compound; space group; system; functional; remark; result
SnGeSi2O8; C2; +1.6% uniaxial strain along [100]; SevenNet-0 (machine-learned potential); -; "energy relative to the unstrained structure 0.436 meV/atom; σ_uniaxial (tensile > 0) 0.526 GPa"
orthorhombic Ni3Fe2Mn; Pmmm; (100)-plane biaxial strain: +1.5%, cell clamped out of plane; PET-OMat-S (machine-learned potential); -; "energy relative to the unstrained structure 5.743 meV/atom; mean biaxial stress (tension positive) 5.222 GPa"
monoclinic Al3In2Y3N8; Cm; (001) plane strained biaxially by -2.4%; SevenNet-0 (machine-learned potential); -; "energy relative to the unstrained structure 8.049 meV/atom; mean biaxial stress (tension positive) -5.744 GPa"
orthorhombic In2O2ClBr; Pmm2; +1.5% shear deformation between [100] and [001]; PBE+D3(BJ); -; "energy relative to the unstrained structure 0.179 meV/atom; shear component of the stress tensor 0.184 GPa"
hexagonal-diamond germanium; P6_3/mmc; (0001) plane strained biaxially by +2.4%; DFT-PBE; -; "energy relative to the unstrained structure 12.14 meV/atom; mean biaxial stress (tension positive) 3.248 GPa"
LiOsO3; R-3c; -3% biaxial strain in the (0001) plane; PET-OMAD-S (machine-learned potential); -; "energy relative to the unstrained structure 16.23 meV/atom; mean biaxial stress (tension positive) -9.027 GPa"
rhombohedral IGZO; R3m; -2.4% [0001] uniaxial strain; DFT-PBEsol; -; "energy relative to the unstrained structure 3.848 meV/atom; σ_uniaxial (tensile > 0) -4.176 GPa"
NaLiTaNbO6; R3; +3% biaxial strain in the (11-20) plane, other dimensions held; revPBE; -; "energy relative to the unstrained structure 12.94 meV/atom; mean biaxial stress (tension positive) 5.128 GPa"
orthorhombic Zr3HfO8; Pmm2; (001) plane strained biaxially by +2%; PET-MAD-S 1.6 (machine-learned potential); -; "energy relative to the unstrained structure 15.66 meV/atom; mean biaxial stress (tension positive) 10.79 GPa"
monoclinic MoW2S5Se; Cm; -2% [010] uniaxial strain; PET-MAD-S 1.6+D3(BJ) (machine-learned potential); -; "energy relative to the unstrained structure 5.108 meV/atom; σ_uniaxial (tensile > 0) -4.585 GPa"
orthorhombic NiPt2Pd; Pmmm; -1.2% [010] uniaxial strain; DFT (LDA); doubtful; "energy relative to the unstrained structure 0.742 meV/atom; σ_uniaxial (tensile > 0) -1.502 GPa"
antimonselite (antimony selenide); -; (100)-plane biaxial strain: -2.25%, cell clamped out of plane; r²SCAN+D3(BJ); -; "energy relative to the unstrained structure 8.590 meV/atom; mean biaxial stress (tension positive) -2.300 GPa"